DFT results

Calculations on an O atom (neighbours Ga at 1.81 Å (which has 4 O), Zn at 1.90 Å (4 O), Zn at 1.90 Å (4 O); 3.13 Å from the defect) at an O vacancy (charge +2; the missing O was bonded to 2 Ga and 2 Zn; nearest metals Ga at 2.1 Å, Zn at 2.2 Å, Ga at 2.4 Å, Ga at 3.5 Å and Zn at 3.5 Å) in Ga-Zn-O in the amorphous phase (Ga:Zn at. ratio 2:1) with HSE06 on r²SCAN geometries (remark: such values missed their lab check; a learned potential made the glass; includes a lasting rearrangement of the glass) yield a quadrupole coupling C_Q of ¹⁷O of 4.15 MHz and a field-gradient asymmetry η of 0.51.

Calculations on an O atom (neighbours Zn at 2.03 Å (which has 4 O), Zn at 2.03 Å (4 O), In at 2.12 Å (5 O), In at 2.21 Å (5 O)) in In-Zn-O in the amorphous phase (In:Zn at. ratio 1:1) (defect-free, melt-quenched sample 7) with LAK ΔSCF on r²SCAN geometries (remark: not checked against measurements; a learned potential made the glass) yield a core-level O 1s binding-energy shift (relative to its element's mean in the defect-free film) of 0.38 eV.